First-principles data

AlGa₂P₂As(100) surface [I4̄m2, no. 119], 7.8 Å thin film
functional: r2SCAN meta-GGA
remark: doubtful: it includes the strain energy of another functional's geometry
surface formation energy: 0.87 J m⁻²

NiCoSi₂(001) surface [P2₁, no. 4], 4.4 Å thin film
functional: SevenNet-0 (machine-learned potential)
surface formation energy: 1.04 J m⁻²

V₂NbSi₆(001) surface [C222, no. 21], 12.9 Å thin film
functional: PET-OMAD-S (machine-learned potential)
surface formation energy: 2.19 J m⁻²

strontium magnesium tetrafluoride(010) surface [Cmc2₁, no. 36], 14.7 Å thin film
functional: DFT (PBE)
surface formation energy: 0.36 J m⁻²